At the DLPNO-CCSD(T)/CBS//B3LYP-D4 plus ωB97M-V/SMD solvation level, the reaction of SiF3(OB(OH)2) with H3PO4 in water to give SiF3(OP(O)(OH)2) and B(OH)3 (1 molar in pure water, molecules treated as undissociated, explicit solvent omitted) (remark: checked against only a few measurements) shows a Gibbs energy of reaction at 25 °C of 9.0 kJ/mol.
At the r2SCAN ΔSCF on r2SCAN+rVV10 geometries level, a Cl atom (in Cl3Hf; bonded to Hf; one of 3 alike) of the adsorbed product of the step O-H* + HfCl4 → O-HfCl3* + HCl on (111) face of TiN with a full O adlayer, one-third H-capped, occupying the positions of the missing next N layer (surface coverage 1.08 nm⁻²) (remark: not checked against measurements; an idealized termination; the product may have lower forms) shows a core-level Cl 2p3/2 binding-energy shift (relative to Cl bonded to Hf in gaseous HfCl4, after adding the adsorbate-free surface's work function) of -4.08 eV, an initial-state part of the Cl 2p3/2 shift (relative to Cl bonded to Hf in gaseous HfCl4, after adding the adsorbate-free surface's work function) of -2.51 eV and a final-state (screening) part of the Cl 2p3/2 shift (relative to Cl bonded to Hf in gaseous HfCl4, after adding the adsorbate-free surface's work function) of -1.57 eV.
According to RPBE, Mn impurity in the Σ5 (001) twist GB of fcc Rh (one solute per 0.72 nm² of boundary area) (remark: the same calculation in r2SCAN missed its lab check) has a segregation energy from a substitutional site in bulk Rh (negative if bound) (most stable site) of -0.08 eV.
According to LAK on r2SCAN geometries, an In atom (neighbours O at 2.07, 2.10, 2.13 and 2.13 Å; H at 2.27 Å; nearest metal In at 3.22 Å; 2.27 Å from the defect) at interstitial H (charge 0; as H on metal; nearest metals In at 2.3 Å, Ga at 2.3 Å, In at 2.4 Å, Ga at 2.4 Å and Ga at 2.9 Å) in a-In–Ga–Zn–O with cation ratio In:Ga:Zn = 2:2:1 (remark: a learned potential made the glass; this form is never the stable one in HSE06) has a net s spin on the atom (in its PAW sphere) of -0.006 electrons, a net p spin on the atom (in its PAW sphere) of -0.002 electrons and a net d spin on the atom (in its PAW sphere) of 0.006 electrons.
At the PBE0-D3(BJ)/SMD//B3LYP-D4 level, the aqueous cleavage of the Si-N bond of Si(NH2)-NH at a corner of the cage Si4(NH)6, whose other corners bear H (a cluster model of silicon nitride) by acid hydrolysis with H3O⁺ (3 additional explicit water molecules, 1 M etchant, associative mechanism) (remark: this method missed its lab check; ωB97M-V's Si-N barriers are far below those from measured etch rates) shows a Gibbs energy barrier at 25 °C (largest rise from the reactants or any minimum reached first) of 23.8 kJ/mol and a log10 of the Eyring rate per bond in s⁻¹ (25 °C, 1 mol/L of etchant) of 8.6.
According to r2SCAN, the asymmetric 65° grain boundary (5 -2 11)/(-6 -1 9) in D022 Al3Ti (remark: without spin, though a magnetic state lies lower) has an excess volume per area of 0.28 Å, a shortest Al-Al distance of 2.54 Å, a shortest Al-Ti distance of 2.55 Å and a shortest Ti-Ti distance of 2.75 Å.
At the PBE0-D3(BJ) level, gaseous MoF5(OtBu) shows a dipole moment of 6.24 D, a HOMO energy of -9.93 eV, a theoretical HOMO-LUMO gap of 5.53 eV, a zero-point energy of 362.9 kJ/mol, a standard entropy at 298 K of 502 J/(mol K) and a harmonic wavenumber of the strongest infrared band of 706 cm-1.
According to PBE0-D3(BJ)//ωB97X-D3(BJ), the gas-phase ion-pair formation e⁻ + SiH3(nPr) → SiH2(nPr)⁺ + H⁻ + e⁻ (remark: not checked against measurements) has a thermochemical threshold energy at 0 K of 10.08 eV.
At the scalar-relativistic r2SCAN level, an isolated pair of neutral In and Pb atoms (lowest electronic state found, relative to the separate atoms) (remark: not checked against measurements) shows an interaction energy (0.9 Å apart) of 544.5 eV, an interaction energy (1 Å apart) of 347.9 eV and an interaction energy (1.1 Å apart) of 224.6 eV.
According to rev-vdW-DF2, breakdown of CH3N(C)CHCN(C)CH3 already adsorbed on cobalt (0001) into CH3N(C)CHC* and CH3NC* has a N-C distance in the transition state (breaking bond) of 1.89 Å, a magnitude of the transition state's imaginary frequency (rigid slab) of 354 cm-1, a net Bader charge on the adsorbate in the transition state of -1.21 e and a zero-point correction to the forward barrier of -0.09 eV.
At the transition-state theory on r2SCAN+rVV10 level, the reaction O-H* + HfCp(NMe2)3 → O-Hf(C5H5)(NMe2)2* + HNMe2 (HfCp(NMe2)3 = (cyclopentadienyl)tris(dimethylamido)hafnium) at a full inhibitor layer of butyltrihydroxysilane (bound by Si(nBu)(OH)3 + OH* → SiC4H11O3* + H2O; 4.2 per nm²) on amorphous HfO2 film surface with an areal OH density of 6.7/nm² (in-plane cell area 1.19 nm², pressure of the gas 10 Pa) (remark: not checked against measurements; from a constrained structure, not a true saddle; one patch of a glass that a learned potential made; the final products' energy is unknown; the reference layer relaxed to a lower form; with estimated vibrations) shows a log10 of the net rate per site in s⁻¹, ignoring competing reactions (150 °C) of -82.1, a log10 of the net rate per site in s⁻¹, ignoring competing reactions (250 °C) of -67.8 and a log10 of the net rate per site in s⁻¹, ignoring competing reactions (350 °C) of -58.1.
At the r2SCAN+rVV10 level, polar orthorhombic (Pca21) ZrO2 with Lu on 12.5% of the cation sites and Nb on 12.5% of the cation sites (stress-free, one quasi-random Zr24Lu4Nb4O64 cell, uniform polarization reversal with oxygen crossing the cation planes, through Pbcm) shows a volume per cation site (at the transition state) of 33.13 Å³ and a theoretical band gap (at the transition state) of 3.45 eV.
According to HSE06, a C dopant on a Bi site (C_{Bi}) in rhombohedral Bi2Te3 (remark: a charge may not be stable; this method missed its lab check) has a highest stable charge of 3 e.
At the PBEsol ΔSCF on r2SCAN+rVV10 geometries level, a C atom (bonded to 3 H and Ga, and to Mo of the surface; one of 3 alike) of intact adsorbed GaMe3 on clean Mo(110) surface (surface coverage 0.89 nm⁻²) (remark: not checked against measurements; at best metastable, as a reacted form is lower) shows a core-level C 1s binding-energy shift (relative to C bonded to 3 H and Ga in gaseous GaMe3, after adding the adsorbate-free surface's work function) of -1.29 eV.
According to rev-vdW-DF2, NH2 adsorbed on clean cubic TaN(100) (distorted) (intact molecule, surface coverage 0.65 nm^-2) (remark: the same calculation in r2SCAN+rVV10 missed its lab check; the thin slab distorts; the surface is metastable, as it has a lower form) has an adsorption energy (negative if bound) of -3.73 eV.
According to r2SCAN ΔSCF on r2SCAN+rVV10 geometries, a surface O atom (bonded to H and Zr, and to Cl of the adsorbate; 0.8 Å above the adsorbate-free surface's top heavy atom) beside reacted ClF3 (split into ClF (on O) and 2 × F (on Zr)) on hydroxylated (-111) face of monoclinic-phase ZrO2 bearing 4.5 bridging OH groups per square nanometer (surface coverage 0.75 nm⁻²) (remark: its lab check passed, but had no case like this; other products may be lower) has an initial-state part of the O 1s shift (relative to the substrate's own line) of 3.16 eV.
According to transition-state theory on r2SCAN+rVV10, the reaction Ru(chd)(CO)3 → Ru(chd)(CO)2* + CO* (Ru(chd)(CO)3 = tricarbonyl(1,3-cyclohexadiene)ruthenium) at a full inhibitor layer of ethanol (bound by EtOH → C2H5O* + ½ H2; 5.7 per nm²) on clean Ru(0001) surface (in-plane cell area 1.57 nm², pressure of the gas 10 Pa) (remark: not checked against measurements; a spectator ligand has slipped on or left its metal; from a constrained structure, not a true saddle; the inhibitors move aside, over an unknown barrier; the top may be a constrained point on the way into the layer; with estimated vibrations) has a log10 of the net rate per site in s⁻¹, ignoring competing reactions (150 °C) of -6.4, a log10 of the net rate per site in s⁻¹, ignoring competing reactions (250 °C) of -5.6 and a log10 of the net rate per site in s⁻¹, ignoring competing reactions (350 °C) of -5.0.
According to r2SCAN with semicore states, an O atom (bonded to 2 In, 1 Ga and 1 Zn at 1.92 to 2.33 Å) in a-In–Ga–Zn–O with cation ratio In:Ga:Zn = 2:1:1 (quenched, defect-free, sample ID 6) (remark: such values missed their lab check; a learned potential made the glass) has a quadrupole coupling C_Q of ¹⁷O of 2.61 MHz.
At the ωB97M-V/SMD//B3LYP-D4 with no outer waters level, the aqueous conversion of [Sn(HPO4)(OH)4(H2O)]²⁻ (octahedral, singlet, ligand bound by 1 phosphoryl O, protonated at phosphoryl O) to [Sn(H2PO4)(OH)5]²⁻ (octahedral, singlet, ligand bound by 1 phosphoryl O, protonated at phosphoryl O ×2) (balanced by liquid water; ligand, in any protonation state: phosphate) (remark: not checked against measurements) shows a standard Gibbs energy change at 25 °C of 0.6 kJ/mol.
According to HSE06 ΔSCF on r2SCAN+rVV10 geometries, a C atom (in C3H9Si; bonded to 3 H and Si; one of 3 alike) of the adsorbed product of the step N-H* + SiMe3(NMe2) → N-SiMe3* + HNMe2 on (10-10) surface of AlN with one NH2 group bound to each outermost aluminum atom and one hydrogen atom to each outermost nitrogen atom (surface coverage 1.08 nm⁻²) (remark: its lab check passed, but had no case like this; the product may have lower forms) has a core-level C 1s binding energy (from the vacuum level of the adsorbate-free surface, calibrated to one measured line) of 288.37 eV.
At the r2SCAN+rVV10 level, 4H-SiC(0001), with one H on each top Si atom, after adsorbing 4.1 HCl per nm² (0.98 nm² cell) (remark: a rebuilt layer, which a real surface needn't reach; on the hexagonally stacked one of this polytype's two terraces) shows a mean Bader charge (added H bonded to 1 Si) of -0.70 e and a mean H-Si bond length (added H bonded to 1 Si) of 1.482 Å.
At the HSE06 level, a Si-on-Hf antisite (Si_{Hf}) in HfSiO4 in I4_1/amd (charge -1, spin 1/2, about C1 symmetry, nucleus: O with 1 Si at 1.59 Å and 1 Hf at 2.08 Å, 2.7 Å from the atom with the most spin) shows a principal ¹⁷O hyperfine value (smallest in size) of -50.5 MHz, a principal ¹⁷O hyperfine value (middle in size) of -50.6 MHz, a principal ¹⁷O hyperfine value (largest in size) of -65.6 MHz and a core-polarization part of the isotropic ¹⁷O hyperfine coupling of 3.10 MHz.
At the HSE06 + Boltzmann transport with a constant relaxation time level, Cu4La5P4O4Cl2 in I4/mmm (at the r2SCAN equilibrium geometry) (remark: the same calculation in r2SCAN missed its lab check on Hall coefficients for a constant mean free path; a component's sign depends on the scattering that is assumed; may not be converged; so anisotropic that a polycrystal's value can lie far from the mean; numerically unsure, as it hardly conducts in one direction) shows an ordinary weak-field Hall coefficient at 295 K (negative if electron-like) (field along a) of 36.5 ×10⁻¹⁰ m³/C, an ordinary weak-field Hall coefficient at 295 K (negative if electron-like) (field along c) of -3.00 ×10⁻¹⁰ m³/C and an ordinary weak-field Hall coefficient at 295 K (negative if electron-like) (averaged over directions) of 23.3 ×10⁻¹⁰ m³/C.
At the r2SCAN level, a Ga atom (bonded to 4 O; 3.34 Å from the defect) at an O vacancy holding two H (charge +2; as one H on metal and a hydroxyl; the missing O was bonded to 3 Ga; nearest metals Ga at 1.8 Å, Ga at 1.9 Å, Ga at 2.4 Å, Ga at 3.1 Å and Ga at 3.5 Å) in amorphous Ga2O3 (a-Ga2O3) (remark: not checked against measurements; a learned potential made the glass; without the cell's charged background, about 0.2 eV higher per unit of positive charge; with the core hole its sign may differ) shows an initial-state Ga 1s binding-energy shift (relative to its element's mean in the defect-free film) of 0.08 eV and an initial-state Ga 1s binding-energy shift (relative to the same atom without the defect) of 0.26 eV.
According to ωB97M-V/SMD//B3LYP-D4, the Al-Sb hydrolysis step in acidic wet etching of AlSb (modeled by the Al(OH)2(H2O)-SbH2 cluster) with aqueous H3O⁺ (with 3 extra water molecules treated explicitly, 1 mol L⁻¹ etchant, via hydrolysis) (remark: this method missed its lab check; includes the metal's uptake of water; the metal may hold too few waters) has an electronic energy of the reactant complex relative to the separated reactants of -81.6 kJ/mol, an electronic energy of the first transition state relative to the separated reactants (Al-Sb breaks) of -50.2 kJ/mol, an electronic energy of the intermediate relative to the separated reactants (with the bond broken and no new group other than water on the metal) of -48.1 kJ/mol, an electronic energy of the second transition state relative to the separated reactants (H transfer) of -44.0 kJ/mol and an electronic energy of the product complex relative to the separated reactants of -136.9 kJ/mol.
At the RPBE//rev-vdW-DF2 level, the bond-breaking step that turns adsorbed SiHCl2 into adsorbed SiCl2 plus hydrogen adatom on Ni/Si-terminated NiSi(111) (remark: not checked against measurements) shows a reaction energy (each species adsorbed separately) of -0.51 eV.
At the rev-vdW-DF2 on r2SCAN+rVV10 geometries level, one H2S molecule on a freestanding h-BN monolayer with one hydrogen-passivated nanopore (a six-atom hexagon removed, 6 rim atoms, one H per rim atom) (remark: r2SCAN+rVV10 missed its lab check on the few such cases measured) shows an adsorption energy (in its physisorption well, negative if bound) of -0.200 eV.
According to r2SCAN with semicore states, an O atom (bonded to 1 Ga and 2 Zn at 1.84 to 1.91 Å) (the higher in coupling of 2 such) in amorphous InGaZnO4 of low density (5.53 g/cm³) (defect-free, quenched sample 3) (remark: such values missed their lab check; a learned potential made the glass) has a quadrupole coupling C_Q of ¹⁷O of 5.07 MHz.
According to r2SCAN-D4//ωB97X-D3(BJ), the gas-phase dissociation GeHMeCl → GeHCl + CH3 (remark: not checked against measurements) has a bond dissociation energy at 0 K of 1.77 eV.
At the r2SCAN with HSE06 band edges level, Si on N's site in InAl7N8 in Cm (an ordered alloy, on the 2a site with 4 Al neighbours at a mean 1.94 Å) (remark: such peaks were too low in GaN; this method missed its lab check on levels) shows an emission peak if radiative (hole capture at charge -1) of 2.15 eV.
According to HSE06+rVV10 on r2SCAN+rVV10 geometries, one Mo atom on free-standing monolayer 1T-ZrS2 with one S vacancy in the upper face (where it lands from above, in a periodic sheet of 47 atoms) has a highest filled level relative to the vacuum (on the atom's side) of -5.68 eV and a lowest empty level relative to the vacuum (on the atom's side) of -4.65 eV.
At the ωB97X-D3(BJ) level, gaseous Zr(CF3)Cl3⁻ (doublet, anion of: trichloro(trifluoromethyl)zirconium) shows a largest Cl-Zr-Cl angle of 130 degrees.